Simulation summary

We ran DFT (PBEsol) on P substituting for O (P_O) (site 2 of 3) in Sr2Sn3O8 [C2/m] (1 of 16 replaced) and found that its net spin magnetization integrated over the cell is 1 Bohr magnetons and its max. atomic spin moment ms is 0.505 Bohr magnetons. When Y2Pt6P [C2/m] is calculated with PET-MAD-S 1.6 (machine-learned potential), the isotropic shear modulus μ (Hill approximation) is 48.77 GPa, the Young's modulus (Voigt–Reuss–Hill average) is 133.1 GPa and the Poisson's ratio (Voigt–Reuss–Hill average) is 0.365. When Hg3ZnSe2Te2(11-20) surface [R3m] (4.4-Å-thick slab) is calculated with AM05, the conduction band minimum below the vacuum level is 3.5 eV. When In4AlP4Sb [I-4m2] is calculated with DFT (PBEsol), the formation enthalpy is -0.2 eV/atom. When Y2NiF8(001) surface [C2/m] (8.6-Å-thick slab) is calculated with hybrid DFT (HSE06), the surface energy per unit area is 0.6 J m⁻². When Zn substituting for Bi (Zn_Bi) (site 3 of 4) in Bi4Ta2O11 [P-1] (1 of 8 replaced) is calculated with optB88-vdW, the net spin magnetization integrated over the cell is 1 Bohr magnetons and the max. atomic spin moment ms is 0.150 Bohr magnetons. When SnGe3Se4S4 [P1] is calculated with rev-vdW-DF2, the atomic volume is 27 Å³/atom. We ran BEEF-vdW on In2Al2PSb3(010) surface [Cm] (8.7-Å-thick slab) and found that its valence band maximum below the vacuum level is 5.2 eV. We ran hybrid DFT (HSE06) on Rh3Sn4(10-11) surface [R-3m] (3.5-Å-thick slab) and found that its workfunction is 4.4 eV. We ran PET-MAD-S 1.6 (machine-learned potential) on I substituting for Se (I_Se) (site 1 of 2) in Y8Ge3TeSe4 [R-3m] (1 of 8 replaced) and found that its substitution energy E_sub is 2.7 eV. We ran DFT (r2SCAN) on Rb substituting for Ba (Rb_Ba) (site 3 of 3) in Ba4Ta2O9 [P63/m] (1 of 8 replaced) and found that its substitution energy E_sub is 4.4 eV. We ran DFT (LDA) on cadmium sulphide (CdS) [R3m] and found that its computed bandgap is 0.9 eV. Experimentally, CdS (hexagonal, P63mc) has a band gap of 2.42 eV. We ran SOGGA on Li substituting for Ag (Li_Ag) in AgAl6 [R-3m] (1 of 4 replaced) and found that its substitution energy E_sub is -0.2 eV. When Ru2CoAl3(101) surface [P4/mmm] (11.1-Å-thick slab) is calculated with HISS (remark: doubtful: the cells may be in different spin or electronic states, so their differences needn't come from the stated change), the workfunction is 4.1 eV. When a neutral Sc-on-Zn antisite (site 4 of 4) in Mg3ScZn8 [P3m1] (36-atom cell, from the pure elements) is calculated with DFT (r2SCAN), the formation energy is 0.6 eV. When Ba2SO [P-4m2] is calculated with DFT (PBEsol), the D_calc is 4.125 g cm⁻³, the average distance from each atom to its closest neighbor is 2.685 angstrom, the mean interatomic distance between oxygen and its 4 nearest neighbouring atoms is 2.594 angstrom and the mean interatomic distance between sulfur and its 4 nearest neighbouring atoms is 2.958 angstrom. When Cl substituting for O (Cl_O) (next to 2 Al and 1 As) in aluminum arsenate (AlAsO4) [Cmmm] (1 of 32 replaced) is calculated with r²SCAN+rVV10, the substitution energy E_sub is 6.1 eV. When the (010) surface of MgZnS2 [Pnma] (5.5 Å film) is calculated with r²SCAN+D3(BJ)-ATM, the valence band maximum below the vacuum level is 5.9 eV. When N substituting for O in PuOF [P4/nmm] (1 in 8) is calculated with hybrid DFT (HSE06), the net spin magnetization integrated over the cell is 39 Bohr magnetons and the max. atomic spin moment ms is 4.952 Bohr magnetons. When CaGe2O5 [Pbam] is calculated with vdW-DF, the computed widest gap in the density of states around EF is 3.046 eV and the computed highest occupied to lowest unoccupied eigenvalue gap is 3.046 eV. We ran hybrid DFT (HSE06) on YCuSTe(010) surface [P21/c] (11.0-Å-thick slab) and found that its average distance from each atom to its closest neighbor is 2.452 angstrom, its film thickness measured between the outermost atomic centers is 10.53 angstrom and its closest atom–atom distance is 2.271 angstrom. We ran DFT (PBEsol) on the (110) surface of SrSbS2I [P21/m] (16.8 Å film) (remark: doubtful: the cells may differ in a second way, such as a distortion that only some of them made, so their differences needn't come from the stated change) and found that its surface energy per unit area is 0.2 J m⁻². When Cd substituting for Nb (Cd_Nb) (12-fold site) in Nb5Te4 [I4/m] (1 of 15 replaced) is calculated with PET-OMat-S (machine-learned potential), the substitution energy E_sub is 1.9 eV. We ran r²SCAN+SOC on In substituting for Zn (In_Zn) in CaCu8Zn4 [C2/m] (1 of 8 replaced) (remark: doubtful: it includes the strain energy of another functional's geometry) and found that its substitution energy E_sub is 0.6 eV.